{"compound": "Al4CO4", "space_group": "Cmc21", "system": "-2% uniaxial strain along [010]", "method": "DFT-PBEsol", "static permittivity": 6.3}
{"compound": "BaLa2ZnSe5", "space_group": "I4/mcm", "method": "DFT-PBEsol", "remark": "doubtful", "static permittivity": 22.6}
{"compound": "KRhSe2", "space_group": "P-3m1", "method": "DFT-PBEsol", "remark": "doubtful", "static permittivity": 13.7}
{"compound": "CdHgIn2F10", "space_group": "P-1", "method": "DFT-PBEsol", "static permittivity": 9.1}
{"compound": "pyrite-type SiN2", "system": "+2% strain along the [111] axis, no transverse cell relaxation", "method": "N12", "static permittivity": 11.5}
{"compound": "BaBePH", "space_group": "P3m1", "method": "DFT-PBEsol", "static permittivity": 14.7}
{"compound": "Cs4AuCuAs2", "space_group": "C2/m", "system": "uniaxially strained by -1.5% along [100]", "method": "DFT-PBEsol", "remark": "doubtful", "static permittivity": 14.1}
{"compound": "NaZnP", "space_group": "P-6m2", "method": "DFT-PBEsol", "remark": "doubtful", "static permittivity": 14.9}